First-principles data

formula, system, theory, shortest centre–ligand La–N bond distance [Å], largest La–N separation between centre and ligand [Å], r(La-O) [Å], angle between two La–N bonds [degrees], N-La-O bond angle [degrees]
gaseous La(NMe2)2(OH), name: bis(dimethylamido)(hydroxo)lanthanum, ωB97X-D3(BJ), 2.300, 2.312, 2.203, 119, 120